First-principles data

The reaction [C2H5S]* + Ru(tmm)(CO)3 → [C2H5S]Ru(tmm)(CO)2* + CO (Ru(tmm)(CO)3 = tricarbonyl(trimethylenemethane)ruthenium) at a full inhibitor layer of diethyl disulfide (bound by Et2S2 → 2 C2H5S*; 2.8 per nm²) on clean TiN(100) (1.78 nm² slab cell, gas phase at 10 Pa) was studied in transition-state theory on r2SCAN+rVV10 (remark: not checked against measurements; a higher saddle may lie on the way; from a constrained structure, not a true saddle; its electronic state is in doubt; other bonds change too; with estimated vibrations), where its log10 of the net rate per site in s⁻¹, ignoring competing reactions (150 °C) equals -26.4, its log10 of the net rate per site in s⁻¹, ignoring competing reactions (250 °C) equals -21.8 and its log10 of the net rate per site in s⁻¹, ignoring competing reactions (350 °C) equals -18.6.

Within rev-vdW-DF2//r2SCAN+rVV10, the reaction TiBr4 → TiBr3* + Br* at a full inhibitor layer of (dimethylamino)trimethylsilane (bound by SiMe3(NMe2) → SiC5H14N* + ½ H2; 1.9 per nm²) on clean Ru(0001) (simulation cell cross-section 1.57 nm²) (remark: not checked against measurements; the inhibitors move aside, over an unknown barrier) is found to have a reaction energy (from the separated reactants to the adsorbed products) of -2.29 eV.

H2 adsorbed on native W oxide modelled as amorphous WO3 at an OH density of 4.1 nm⁻², after the reaction O-H* + MoO2Br2 → O-MoO2Br* + HBr (simulation cell cross-section 1.46 nm²) was studied in transition-state theory on rev-vdW-DF2//r2SCAN+rVV10 (remark: not checked against measurements; one patch of a glass that a learned potential made), where its Arrhenius activation energy of molecular desorption (250 °C) equals 0.02 eV, its log10 of the rate constant of molecular desorption in s⁻¹ (150 °C) equals 12.3, its log10 of the rate constant of molecular desorption in s⁻¹ (250 °C) equals 12.4, its log10 of the rate constant of molecular desorption in s⁻¹ (350 °C) equals 12.4 and its log10 of the rate constant of molecular desorption in s⁻¹ (450 °C) equals 12.4.

Within transition-state theory on optB88-vdW//r2SCAN+rVV10, (cyclopentadienyl)tris(dimethylamido)hafnium adsorbed on a full inhibitor layer of aniline (bound by aniline → C6H6N* + ½ H2; 2.7 per nm²), less one molecule per cell, on clean W(110) (simulation cell cross-section 1.48 nm²) (remark: not checked against measurements; its electronic state is in doubt; with estimated vibrations) is found to have a Arrhenius activation energy of molecular desorption (250 °C) of 1.16 eV, a log10 of the rate constant of molecular desorption in s⁻¹ (150 °C) of 5.3, a log10 of the rate constant of molecular desorption in s⁻¹ (250 °C) of 7.9 and a log10 of the rate constant of molecular desorption in s⁻¹ (350 °C) of 9.7.

Within r2SCAN+rVV10, the reaction Hf(NMe2)4 → HfC8H24N4(H)* (in which the surface's O-H bond parts, with what it took from the surface in brackets; Hf(NMe2)4 = tetrakis(dimethylamido)hafnium) at a full inhibitor layer of p-toluidine (bound by toluidine + OH* → C7H8N* + H2O; 4.2 per nm²) on amorphous HfO2 surface with an OH density of 6.7 nm⁻² (simulation cell cross-section 1.19 nm²) (remark: one patch of a glass that a learned potential made) is found to have a Bader charge of the reacting O atom at the transition state of -1.27 e, a Bader charge of the reacting H atom at the transition state of 0.55 e and a Bader charge of the reacting N atom at the transition state of -1.18 e.

Within r2SCAN+rVV10, the reaction [C4H9S]* + Ru(dmpd)2 → dmpd* + [C4H9S]Ru(dmpd) (Ru(dmpd)2 = bis(2,4-dimethylpentadienyl)ruthenium) at a full inhibitor layer of butanethiol (bound by BuSH → C4H9S* + ½ H2; 6.1 per nm²) on clean Cu(111) (simulation cell cross-section 1.48 nm²) (remark: not checked against measurements; a surface atom is drawn up, over an unknown barrier; an inhibitor lifts off the surface, over an unknown barrier; from a constrained structure, not a true saddle; includes a rearrangement of the surface) is found to have a transition-state energy (relative to the separated reactants) of 3.98 eV and an activation barrier (from the adsorbed state) of 4.39 eV.

Within transition-state theory on r2SCAN+rVV10, the reaction MoF5* + H2 → MoHF4* + HF on disordered RuO2 layer on Ru(0001), with 3.8 OH per nm² (a model of ruthenium's native oxide), carrying the product of O-H* + MoF6 → O-MoF5* + HF (1.57 nm² slab cell, gas phase at 10 Pa) (remark: not checked against measurements; one patch of a glass that a learned potential made; the precursor's own reaction is doubtful; the product isn't quite the equation's) is found to have a log10 of the reverse rate constant in s⁻¹ (250 °C) of 12.9.

HfCl4 adsorbed on a full inhibitor layer of butanal (bound by butanal → C4H7O* + ½ H2; 5.4 per nm²), less one molecule per cell, on bare Pt(111) (1.67 nm² cell) was studied in r2SCAN+rVV10 (remark: the reference layer relaxed to a lower form), where its shortest distance from the molecule's Cl to the surface's Pt equals 2.54 Å, its shortest distance from the molecule's Hf to an inhibitor's O equals 2.11 Å, its height of the precursor's Hf above the undisturbed layer's top heavy atom equals -1.6 Å and its net Bader charge of the adsorbed molecule equals 0.02 e.

Within r2SCAN+rVV10, the reaction MoOCl4 → MoOCl3* + Cl* (opening one of the surface's Si-Si bonds) on Si(110) slab with one H adsorbed on each Si atom of the top layer (simulation cell cross-section 1.25 nm²) (remark: not checked against measurements; a structure isn't fully relaxed; the path runs on past a lower product) is found to have a reaction energy (from the separated reactants to the adsorbed products) of 0.44 eV.

The reaction [C3H4F3S]* + MoO2Cl2 → Cl* + [C3H4F3S]MoO2Cl at a full inhibitor layer of CF3C2H4SH (bound by CF3C2H4SH → C3H4SF3* + ½ H2; 5.9 per nm²) on clean Mo(110) (simulation cell cross-section 1.54 nm²) was studied in optB88-vdW//r2SCAN+rVV10 (remark: not checked against measurements; the top may be a constrained point on the way into the layer), where its transition-state energy (relative to the separated reactants) equals 3.26 eV.

Within transition-state theory on r2SCAN+rVV10, the reaction Co(C5H5)* + H2 → CoH* + CpH on methylated amorphous SiO2 (a model of SiOCH), with 2.8 Si-CH3 and 1.4 OH per nm², carrying the product of O-H* + CoCp2 → O-Co(C5H5)* + CpH (1.45 nm² slab cell, gas phase at 10 Pa) (remark: not checked against measurements; one patch of a glass that a learned potential made; the precursor's own reaction is doubtful; the slab may have a lower form) is found to have a Arrhenius activation energy of desorption of the gaseous product (250 °C) of 1.72 eV, a log10 of the prefactor of desorption of the gaseous product in s⁻¹ (250 °C) of 18.2 and a log10 of the rate constant of desorption of the gaseous product in s⁻¹ (250 °C) of 1.7.

Within transition-state theory on optB88-vdW//r2SCAN+rVV10, tricarbonyl(trimethylenemethane)ruthenium adsorbed on a full inhibitor layer of aniline (bound by aniline → aniline*; 0.9 per nm²) on a-Al2O3 surface covered with fluorine at 7.2 atoms/nm² (simulation cell cross-section 1.11 nm²) (remark: not checked against measurements; one patch of a glass that a learned potential made; the slab has a lower form; with estimated vibrations) is found to have a Arrhenius activation energy of molecular desorption (250 °C) of 0.76 eV, a log10 of the rate constant of molecular desorption in s⁻¹ (150 °C) of 8.5, a log10 of the rate constant of molecular desorption in s⁻¹ (250 °C) of 10.2 and a log10 of the rate constant of molecular desorption in s⁻¹ (350 °C) of 11.4.

The reaction Hf(NMe2)4 → Hf(NMe2)3* + NMe2* (Hf(NMe2)4 = tetrakis(dimethylamido)hafnium) at a full inhibitor layer of ethanol (bound by EtOH → C2H5O* + H*; 5.1 per nm²) on bare C54-TiSi2(001) (1.57 nm² cell) was studied in optB88-vdW//r2SCAN+rVV10 (remark: not checked against measurements; from a constrained structure, not a true saddle; the inhibitors move aside, over an unknown barrier; the slab has a lower form), where its transition-state energy (relative to the separated reactants) equals 1.94 eV, its activation barrier (from the adsorbed state) equals 2.72 eV and its shift of the transition-state energy by the inhibitor (inhibited less uninhibited surface, each at its best site) equals 4.65 eV.

The reaction [C4H9O3P]H* + MoO2Cl2 → [C4H9O3P]MoOCl2(OH)* at a full inhibitor layer of butylphosphonic acid (bound by BuPO3H2 → PC4H10O3* + H*; 2.8 per nm²) on wurtzite CoO(0001) with 5.7 bridging OH per nm² (a model of cobalt's native oxide) (1.40 nm² cell) was studied in optB88-vdW//r2SCAN+rVV10 (remark: not checked against measurements; this method nearly closes the oxide's gap), where its transition-state energy (relative to the separated reactants) equals -1.10 eV and its activation barrier (from the adsorbed state) equals 0.15 eV.

Within transition-state theory on rev-vdW-DF2//r2SCAN+rVV10, the reaction MoO2(acac)* + H2 → MoHO2* + Hacac on amorphous TiO2 (4.1 OH per nm²) after chemisorption of MoO2(acac)2 as O-MoO2(acac)* at O-H* sites with release of acetylacetone (Hacac) (1.46 nm² slab cell, gas phase at 10 Pa) (remark: not checked against measurements; one patch of a glass that a learned potential made; the precursor's own reaction is doubtful) is found to have a Arrhenius activation energy of desorption of the gaseous product (250 °C) of 1.05 eV and a log10 of the rate constant of desorption of the gaseous product in s⁻¹ (250 °C) of 8.0.

Within transition-state theory on optB88-vdW//r2SCAN+rVV10, the reaction C5H7O2* + H2 → Hacac + H* at a full inhibitor layer of acetylacetone (enol) (bound by Hacac → C5H7O2* + ½ H2; 2.7 per nm²) on clean Co(0001) (1.47 nm² slab cell, gas phase at 10 Pa) (remark: r2SCAN+rVV10 missed its lab check on layers' densities and losses; the loss may only thin the layer) is found to have a log10 of the net rate per site in s⁻¹, ignoring competing reactions (150 °C) of -10.5, a log10 of the net rate per site in s⁻¹, ignoring competing reactions (250 °C) of -7.9, a log10 of the net rate per site in s⁻¹, ignoring competing reactions (350 °C) of -6.2 and a log10 of the net rate per site in s⁻¹, ignoring competing reactions (450 °C) of -5.0.

The reaction Ru(EtCp)2 → Ru(EtCp)* + EtCp* (Ru(EtCp)2 = bis(ethylcyclopentadienyl)ruthenium) at a full inhibitor layer of (dimethylamino)trimethylsilane (bound by SiMe3(NMe2) → SiC5H14N* + ½ H2; 2.0 per nm²), less one molecule per cell, on bare Rh(111) (0.99 nm² cell, gas at 10 Pa) was studied in transition-state theory on optB88-vdW//r2SCAN+rVV10 (remark: not checked against measurements; crowded by its periodic images; from a constrained structure, not a true saddle; its electronic state is in doubt; r2SCAN+rVV10's magnetism here may be an artefact; with estimated vibrations), where its log10 of the rate constant of the reaction from the adsorbed state in s⁻¹ (250 °C) equals 1.7.

The reaction O-[C5H5N]* + MoO2Cl2 → O-MoOCl2(O[C5H5N])* at a full inhibitor layer of pyridine (bound by pyridine → C5H4N* + H*; 2.0 per nm²), less one molecule per cell, on a-MoO3 with 4.1 OH/nm² (Mo native oxide model) (1.46 nm² slab cell, gas phase at 10 Pa) was studied in transition-state theory on r2SCAN+rVV10 (remark: not checked against measurements; a lower path may exist; a structure isn't fully relaxed; from a constrained structure, not a true saddle; its electronic state is in doubt; one patch of a glass that a learned potential made; the product can fall back, so it assumes a further step that takes 1 s; with estimated vibrations), where its log10 of the net rate per site in s⁻¹, ignoring competing reactions (250 °C) equals -12.8, its log10 of the net rate per site in s⁻¹, ignoring competing reactions (400 °C) equals -13.1 and its log10 of the net rate per site in s⁻¹, ignoring competing reactions (550 °C) equals -13.3.